With DFT-r2SCAN, we obtain for the 11 O atoms (those within 4 Å of the defect) at an O vacancy (charge +2; the missing O was bonded to 1 In and 2 Zn; nearest metals Zn at 2.2 Å, In at 2.4 Å, Zn at 3.0 Å, Ga at 3.1 Å and Ga at 3.2 Å) in InGaZnO4 (amorphous, low density, 5.24 g/cm³) (remark: not checked against measurements; a learned potential made the glass; without the cell's charged background, about 0.2 eV higher per unit of positive charge) a mean O 1s ΔBE (initial state, same atoms, defective minus defect-free) of 0.49 eV.